Computed values

r²SCAN run on orthorhombic In₂Y₅Ge₂ (space group Cmce) finished: color coordinate L* = 73, a* value = 0.00, b* = 4, CIELAB chroma C* = 4
r²SCAN run on orthorhombic cobalt digermanide (CoGe₂) (space group Cmce) finished: color coordinate L* = 73, a* value = -3, b* = -3, CIELAB chroma C* = 4
r²SCAN run on CaMg2Ge (space group P4/nmm) finished: color coordinate L* = 80, a* value = -9, b* = 0.00, CIELAB chroma C* = 9
r²SCAN+U run on SrLaFe2O6 (space group R32) finished: color coordinate L* = 47, a* value = 0.00, b* = -10, CIELAB chroma C* = 10
r²SCAN run on rhombohedral Al₂GaPt₄Y (space group R3̄m) finished: color coordinate L* = 85, a* value = -3, b* = 9, CIELAB chroma C* = 10
r²SCAN run on trigonal ordered Hf₀.₂₅Zr₀.₇₅As (space group P3m1) finished: color coordinate L* = 74, a* value = 4, b* = 10, CIELAB chroma C* = 10
r²SCAN run on L12 AuAg₃ (space group Pm3̄m) finished: color coordinate L* = 96, a* value = -1, b* = 14, CIELAB chroma C* = 14
r²SCAN run on orthorhombic ZnAg₄Ca (space group Pmma) finished: color coordinate L* = 92, a* value = -1, b* = 5, CIELAB chroma C* = 5